Crystal & Space group & Case & Method & Result \\
\hline
ReC$_2$O$_2$I$_2$ & No. 148 & - & r2SCAN + SOC & m$_L$(I) with the spin axis along [1 0.51 0.01] 0.009 μB; m$_L$(I) with the spin axis along [−0.02 1 0.03] 0.009 μB \\
LaRhTeO$_6$ & No. 163 & electrons in the conduction band & HSE06 + SOC & thermopower S with 1e+18 carriers/cm³ at 600 K -794 μV K⁻¹; thermopower S with 1e+19 carriers/cm³ at 600 K -596 μV K⁻¹; thermopower S with 1e+20 carriers/cm³ at 600 K -397 μV K⁻¹; thermopower S with 1e+21 carriers/cm³ at 600 K -196 μV K⁻¹ \\
Rh$_3$Pd$_2$Pt$_3$ & No. 12 & - & r2SCAN + SOC & magnetocrystalline anisotropy K 6.74 MJ/m³; magnetocrystalline energy 1.6 meV per magnetic atom; anisotropy field 41 T; magnetic hardness parameter 6.99; theoretical maximum energy product 35 kJ/m³ \\
LaCrSi$_2$ & No. 63 & - & r2SCAN + SOC & Cr orbital moment for magnetization along the b axis -0.015 μB; La orbital magnetic moment (spin quantization axis along a) -0.004 μB; Cr orbital magnetic moment (spin quantization axis along a) -0.017 μB \\
BaNiAuGa$_2$ & No. 129 & 197Au Mössbauer spectrum & r2SCAN & QS(Au) -0.21 mm/s; V$_{zz}$(Au) -2.00 ×10²¹ V/m²; electric field gradient asymmetry η at the gold nucleus 0.00 \\
NiPd$_2$Pt$_9$ & No. 123 & - & r2SCAN & magnetization M 0.0 μB/atom \\
In$_{11}$Sn & No. 191 & - & r2SCAN & energy above the hull (EAH) 53 meV per atom \\
AgCuGa$_2$Te$_2$Se$_2$ & No. 5 & F replacing Te (FTe) & HSE06 & (+1/−1) level relative to the valence band maximum 0.58 eV; (+1/−1) level's depth below the conduction band minimum 0.61 eV \\